{"compound": "Zr4Al2SbP", "space_group": "Pm", "method": "PET-MAD-S 1.6 (machine-learned potential)", "bulk elastic modulus [GPa]": 115}
{"compound": "hexagonal close-packed Lu(0001) surface", "system": "film thickness 10.9 Å", "method": "DFT-PBEsol", "remark": "doubtful: it includes the strain energy of another functional's geometry", "E_surf [J m-2]": 1.28}
{"compound": "Ag2Ga2TeSe3", "space_group": "Fmm2", "system": "Mg-for-Ga substitution (Mg_Ga), 1/8 substitution", "method": "PET-OMat-S (machine-learned potential)", "ΔE_sub [eV]": -0.92}
{"compound": "α-GeTe(11-20) surface", "space_group": "R3m", "system": "film thickness 8.4 Å", "method": "RPBE", "remark": "doubtful: it includes the strain energy of another functional's geometry", "E_surf [J m-2]": 0.07}
{"compound": "gamma-MoC(11-20) surface", "space_group": "P-6m2", "system": "film thickness 5.8 Å", "method": "MACE-MPA-0 (machine-learned potential)", "E_surf [J m-2]": 3.06}
{"compound": "Au3CuSn4", "space_group": "C2/m", "method": "DFT-PBEsol", "minimum interatomic distance [angstrom]": 2.608}
{"compound": "InAl2P3", "space_group": "P3m1", "system": "Pb-for-In substitution (Pb_In), -2.4% biaxial strain in the (0001) plane (cubic {111}), 1 in 4 substituted", "method": "revTPSS", "calculated largest Eg near the Fermi energy [eV]": 0.378, "calculated energy of the lowest unoccupied state relative to the highest occupied state [eV]": 0.000}
{"compound": "NiCu", "system": "thin film exposing the (11-20) face, ~7 Å slab cut parallel to {110} of the cubic parent structure, with Pt occupying the outermost Cu sites", "method": "DFT-PBEsol", "work function Φ [eV]": 5.09}
{"compound": "Ga5AlN6", "space_group": "Cm", "system": "neutral vacancy on the Ga sublattice (V_Ga) (site 4 of 5), periodic cell with 36 atoms", "method": "DFT-PBEsol", "average outward relaxation of the first-neighbor shell around the defect [angstrom]": 0.187, "largest displacement of a host atom [angstrom]": 0.200}
{"compound": "ZnSnAsP", "space_group": "Cc", "method": "r2SCAN+D3(BJ)", "formation energy per atom [eV/atom]": -0.26}
{"compound": "Al4PAs2Sb", "space_group": "P3m1", "method": "DFT-PBE", "formation energy per atom [eV/atom]": -0.39}
{"compound": "Ca2MgP2O8", "space_group": "R-3m", "method": "DFT-PBE", "formation energy per atom [eV/atom]": -2.64}